DFT results

At the r2SCAN+rVV10 level, a Cl atom (bonded to Ir of the surface) of reacted HCl (split into Cl (on Ir) and H (on Ir)) on (2×2)-O_fcc/Ir(111) at θ_O = 0.25 (coverage = 0.98/nm2) (remark: other products may be lower) shows a bond length between adsorbate Cl and surface Ir of 2.29 Å and a height h above the top non-H atom of the adsorbate-free slab of 1.1 Å.